Task: estimate the DFT (PBEsol) result for TaBiPb<sub>2</sub>O<sub>6</sub> [Amm2].
Answer: directional harmonic mean hole mass ⟨1/m<sub>h</sub>*⟩⁻¹ 0.594 m0

Q: What does DFT (PBE) give for Sn<sub>2</sub>NiPtZr<sub>2</sub> [R3m]?
A: The directional harmonic mean hole mass ⟨1/m<sub>h</sub>*⟩⁻¹ is 0.615 m0.

Task: estimate the DFT (PBE) result for Ga2AlP3 [C222] (-1.5% biaxial strain in the (010) plane).
Answer: directional harmonic mean hole mass ⟨1/m<sub>h</sub>*⟩⁻¹ 0.264 m0, strain energy 4.220 meV per atom and mean in-plane normal stress in the tension-positive convention -2.099 GPa

Q: What does DFT (PBE) give for WMoTe4 [P-6m2] (remark: doubtful)?
A: The directional harmonic mean hole mass ⟨1/m<sub>h</sub>*⟩⁻¹ is 0.541 m0.

Task: estimate the DFT (PBEsol) result for VTaO<sub>5</sub> [P2<sub>1</sub>/m].
Answer: directional harmonic mean hole mass ⟨1/m<sub>h</sub>*⟩⁻¹ 2.499 m0

Q: What does r2SCAN meta-GGA give for MnKCsF<sub>4</sub> [I4mm]?
A: The directional harmonic mean hole mass ⟨1/m<sub>h</sub>*⟩⁻¹ is 1.276 m0 and the max. atomic spin moment m<sub>s</sub> is 4.611 μB.

Q: What does r2SCAN meta-GGA give for TiZrHf<sub>2</sub>O<sub>8</sub> [Cm] (-1% biaxial strain in the (010) plane)?
A: The directional harmonic mean hole mass ⟨1/m<sub>h</sub>*⟩⁻¹ is 2.746 m0, the strain energy is 3.229 meV per atom and the mean in-plane normal stress in the tension-positive convention is -3.746 GPa.

Task: estimate the DFT (PBE) result for Ti<sub>2</sub>HfSiO<sub>8</sub> [Pmmm] (at 2.5 GPa).
Answer: directional harmonic mean hole mass ⟨1/m<sub>h</sub>*⟩⁻¹ 2.295 m0

Task: estimate the DFT (PBE) result for Li<sub>2</sub>SbNbO<sub>6</sub> [R-3] (+2% uniaxial strain along [11-20], other dimensions held).
Answer: directional harmonic mean hole mass ⟨1/m<sub>h</sub>*⟩⁻¹ 2.366 m0

Task: estimate the DFT (PBEsol) result for K2Pb2PSb [P3m1] (remark: doubtful: the gap is so narrow that the bands may be inverted).
Answer: directional harmonic mean hole mass ⟨1/m<sub>h</sub>*⟩⁻¹ 0.232 m0

Task: estimate the DFT (PBEsol) result for 8H-carborundum (+3% biaxial strain in the (10-10) plane, other dimensions held).
Answer: directional harmonic mean hole mass ⟨1/m<sub>h</sub>*⟩⁻¹ 0.592 m0 and mean in-plane normal stress in the tension-positive convention 15.29 GPa
As measured, unstrained SiC (α, hexagonal, P63mc) has a hole mass of 1 m_e.

Task: estimate the PBE+D3 result for ordered Ge<sub>0.2</sub>Si<sub>0.8</sub>C [P3m1] (+1% biaxial strain in the (0001) plane, other dimensions held).
Answer: directional harmonic mean hole mass ⟨1/m<sub>h</sub>*⟩⁻¹ 0.584 m0

Task: estimate the rVV10 result for β-anhydrous magnesium chloride [P-3m1].
Answer: directional harmonic mean hole mass ⟨1/m<sub>h</sub>*⟩⁻¹ 1.139 m0

Q: What does DFT (PBEsol) give for Sc2InGaAl2N6 [C2] (remark: doubtful)?
A: The directional harmonic mean hole mass ⟨1/m<sub>h</sub>*⟩⁻¹ is 0.507 m0.

Q: What does optB88-vdW give for Pt<sub>2</sub>Ti<sub>2</sub>GeSi [R3m] (+2% biaxial strain in the (11-20) plane)?
A: The directional harmonic mean hole mass ⟨1/m<sub>h</sub>*⟩⁻¹ is 0.685 m0.

Q: What does r2SCAN meta-GGA give for SnTi<sub>2</sub>O<sub>6</sub> [C2] (remark: doubtful)?
A: The directional harmonic mean hole mass ⟨1/m<sub>h</sub>*⟩⁻¹ is 4.784 m0.

Q: What does LAK give for Sc<sub>2</sub>YN<sub>3</sub> [I4/mmm]?
A: The directional harmonic mean hole mass ⟨1/m<sub>h</sub>*⟩⁻¹ is 0.377 m0.

Task: estimate the DFT-LDA result for AlBiO<sub>3</sub> [R3m] (+1.5% biaxial strain in the (0001) plane).
Answer: directional harmonic mean hole mass ⟨1/m<sub>h</sub>*⟩⁻¹ 1.387 m0, strain energy 6.361 meV per atom and mean in-plane normal stress in the tension-positive convention 6.119 GPa

Task: estimate the DFT (PBEsol) result for NaLaO2 [R-3m].
Answer: directional harmonic mean hole mass ⟨1/m<sub>h</sub>*⟩⁻¹ 1.200 m0

Q: What does LAK give for Al4PAs2Sb [Pm]?
A: The directional harmonic mean hole mass ⟨1/m<sub>h</sub>*⟩⁻¹ is 0.369 m0.

Task: estimate the DFT-LDA result for Cd2SSe [Cm] (+3% shear strain between [100] and [010]).
Answer: directional harmonic mean hole mass ⟨1/m<sub>h</sub>*⟩⁻¹ 0.195 m0, strain energy 1.103 meV per atom and shear stress component 0.454 GPa

Task: estimate the MS2 result for GaBN2 [R3m] (at 10 GPa).
Answer: directional harmonic mean hole mass ⟨1/m<sub>h</sub>*⟩⁻¹ 0.576 m0

Q: What does DFT (PBE) give for GaAlY<sub>4</sub>N<sub>6</sub> [Cm] (on the lattice of In4AlGaN6) (remark: doubtful)?
A: The directional harmonic mean hole mass ⟨1/m<sub>h</sub>*⟩⁻¹ is 2.054 m0.

Task: estimate the vdW-DF-C09 result for MnSbS3 [R-3] (remark: doubtful: the gap is so narrow that the bands may be inverted).
Answer: directional harmonic mean hole mass ⟨1/m<sub>h</sub>*⟩⁻¹ 0.975 m0